DFT results

According to PBEsol, SrGa₂O₄ (strontium gallate) [P2₁/m] (on the lattice of SrIn2O4) has a mean nearest-neighbour distance of 2.104 Å and an average Ga-site bond length (6 nearest neighbors) of 2.108 Å.

At the HSE06 level, Mg3CdO4 [P-6m2] (on the lattice of Mg3ZnO4) shows a mean nearest-neighbour distance of 1.997 Å and an average Cd-site bond length (5 nearest neighbors) of 2.108 Å.

According to PBEsol, SnCdPb₂S₄ [R3m] (on the lattice of Pb2CdSnSe4) (remark: doubtful: a control may not isolate what it is meant to, or may not be quite as described) has a mean nearest-neighbour distance of 2.817 Å.

According to r²SCAN, In₃CoNi₂ [Cmmm] (on the lattice of Ni2AuIn3) has a mean nearest-neighbour distance of 2.675 Å and an average Co-site bond length (10 nearest neighbors) of 2.718 Å.

According to r²SCAN, PtRh₂Cu [I4/mmm] (on the lattice of IrRh2Pt) has a mean nearest-neighbour distance of 2.715 Å and an average Cu-site bond length (12 nearest neighbors) of 2.718 Å.

At the r²SCAN level, Ti₂Mg₃ [R3̄m] (on the lattice of Mg3Hf2) shows a mean nearest-neighbour distance of 3.036 Å and an average Ti-site bond length (12 nearest neighbors) of 3.095 Å.

At the r²SCAN level, MoGeSi [C2/c] (on the lattice of TiGeSi) shows a mean nearest-neighbour distance of 2.577 Å and an average Mo-site bond length (10 nearest neighbors) of 2.727 Å.

At the r²SCAN level, LuC8 [P6/mmm] (on the lattice of LaC8) shows a mean nearest-neighbour distance of 1.580 Å and an average Lu-site bond length (12 nearest neighbors) of 2.769 Å.

According to r²SCAN, Zn₂LaP₂ [I4/mmm] (on the lattice of LaCu2P2) has a mean nearest-neighbour distance of 2.545 Å and an average Zn-site bond length (4 nearest neighbors) of 2.409 Å.

According to r²SCAN, AuCl [I41/amd] (remark: doubtful) has a mean nearest-neighbour distance of 2.307 Å, a shortest Au–neighbor distance in the first coordination shell of 2.307 Å and a longest Au–neighbour distance in the first coordination sphere of 2.307 Å.

According to r²SCAN+D3(BJ), TiF (titanium(I) fluoride) [R3̄m] (+2% biaxial strain in the (0001) plane, other dimensions held) has a mean nearest-neighbour distance of 2.108 Å, a shortest F–neighbor distance in the first coordination shell of 2.108 Å and a longest F–neighbour distance in the first coordination sphere of 2.108 Å.

According to r²SCAN, In5As4Sb [R3m] (on the lattice of In5P4Sb) has a mean nearest-neighbour distance of 2.594 Å and an average As-site bond length (4 nearest neighbors) of 2.593 Å.

According to r²SCAN, Ca₂V₂O₇ (calcium pyrovanadate) [P1̄] (+2% biaxial strain in the (001) plane, other dimensions held) has a mean nearest-neighbour distance of 1.834 Å, a shortest O–neighbor distance in the first coordination shell of 1.662 Å and a longest O–neighbour distance in the first coordination sphere of 1.861 Å.

According to r²SCAN, Mo5W3 [P4/mmm] (on the lattice of Ta5W3) has a mean nearest-neighbour distance of 2.809 Å and a d_avg (Mo site to first-shell neighbours) of 2.975 Å.

According to r²SCAN, AlCuRu [P4/nmm] (on the lattice of FeCuAl) has a mean nearest-neighbour distance of 2.488 Å and an average Ru-site bond length (14 nearest neighbors) of 2.744 Å.

According to r²SCAN, In₃Cu₂ [P3̄m1] (on the lattice of Pd2In3) has a mean nearest-neighbour distance of 2.757 Å and an average Cu-site bond length (11 nearest neighbors) of 2.895 Å.

At the r²SCAN level, Ca2Ta2O7 [Fd-3m] (-4.5% uniaxial strain along [111], other dimensions held) shows a mean nearest-neighbour distance of 2.020 Å, a shortest O–neighbor distance in the first coordination shell of 1.929 Å and a longest O–neighbour distance in the first coordination sphere of 2.235 Å.

According to r²SCAN, Ir2CdAl [P4/mmm] (on the lattice of Ir2ZnAl) has a mean nearest-neighbour distance of 2.557 Å and an average Cd-site bond length (8 nearest neighbors) of 2.676 Å.

According to r²SCAN, PbSi₂CGe₂ [Imm2] (on the lattice of SnSi2CGe2) has a mean nearest-neighbour distance of 2.229 Å and an average Pb-site bond length (2 nearest neighbors) of 2.330 Å.

According to HSE06, AuBa₂N [R3m] has a mean nearest-neighbour distance of 2.934 Å, a lattice parameter a of 4.047 Å, a unit-cell parameter c of 24.06 Å and an average Ba-site bond length (3 nearest neighbors) of 2.765 Å.

At the PBEsol level, Er2SbO2 [I4/mmm] (on the lattice of La2SbO2) shows a mean nearest-neighbour distance of 2.545 Å and an average Er-site bond length (4 nearest neighbors) of 2.245 Å.

According to r²SCAN, InBNAs [R3m] (+3% shear strain between [1-100] and [0001]) has a mean nearest-neighbour distance of 1.836 Å, a shortest In–neighbor distance in the first coordination shell of 2.169 Å and a longest In–neighbour distance in the first coordination sphere of 2.177 Å.

At the r²SCAN+rVV10 level, ordered Sn₀.₅Ge₀.₅O [P4/nmm] (+2% uniaxial strain along [100], other dimensions held) shows a mean nearest-neighbour distance of 2.138 Å, a shortest Sn–neighbor distance in the first coordination shell of 2.193 Å and a longest Sn–neighbour distance in the first coordination sphere of 2.204 Å.

At the r²SCAN level, NbTiC [I4₁md] (on the lattice of TiVC) shows a mean nearest-neighbour distance of 2.042 Å and an average Nb-site bond length (3 nearest neighbors) of 2.134 Å.

According to r²SCAN, RhMo [Cmmm] (on the lattice of VRh) has a mean nearest-neighbour distance of 2.470 Å and an average Mo-site bond length (11 nearest neighbors) of 2.638 Å.

At the r²SCAN+D3(BJ) level, GaPSiSe [P3m1] (on the lattice of GaPSiS) shows a mean nearest-neighbour distance of 2.325 Å and an average Se-site bond length (3 nearest neighbors) of 2.392 Å.

According to r²SCAN, MoN (molybdenum mononitride) [P6₃/mmc] (+2.4% biaxial strain in the (10-10) plane, other dimensions held) has a mean nearest-neighbour distance of 2.177 Å, a shortest Mo–neighbor distance in the first coordination shell of 2.153 Å and a longest Mo–neighbour distance in the first coordination sphere of 2.262 Å.

According to r²SCAN, YNaSeTe [R3m] (on the lattice of NaBiSeTe) has a mean nearest-neighbour distance of 3.023 Å and an average Y-site bond length (6 nearest neighbors) of 3.011 Å.

According to r²SCAN, Mo₂VNb₅ [C2] (-4.5% uniaxial strain along [100], other dimensions held) has a mean nearest-neighbour distance of 2.646 Å, a shortest Mo–neighbor distance in the first coordination shell of 2.641 Å and a longest Mo–neighbour distance in the first coordination sphere of 3.275 Å.

At the HSE06 level, GaTlF₄ [P4/mmm] (remark: doubtful: two programs disagree under PBEsol) shows a mean nearest-neighbour distance of 2.072 Å and a lattice parameter a of 3.840 Å.

According to r²SCAN, PtSrAs₂O₈ [C2/m] (remark: doubtful: two programs disagree under PBEsol) has a mean nearest-neighbour distance of 1.787 Å.

According to PBEsol, Cs2Ta2TeSSe4 [P1] (on the lattice of Cs2V2TeSSe4) has a mean nearest-neighbour distance of 2.648 Å and an average Ta-site bond length (5 nearest neighbors) of 2.522 Å.